Q: What does transition-state theory on optB88-vdW//r²SCAN+rVV10 (no better than guessing on published processes) give for the initial uptake of tetrakis(dimethylamido)hafnium with no inhibitor on θ-TaN(0001), with a full layer of NH in the places of the next N versus amorphous HfO2 with 6.7 OH per nm² (precursor at 10 Pa) (remark: r2SCAN+rVV10 missed its lab check on sticking probabilities; first steps on ideal surfaces, not a film's selectivity; one patch of a glass that a learned potential made; this approach missed its lab check on selectivity)?
A: The decadic logarithm of the precursor uptake rate on TaN covered with NH divided by that on HfO₂ at 150 °C is -9.3, the decadic logarithm of the precursor uptake rate on TaN covered with NH divided by that on HfO₂ at 250 °C is -9.6 and the decadic logarithm of the precursor uptake rate on TaN covered with NH divided by that on HfO₂ at 350 °C is -9.8.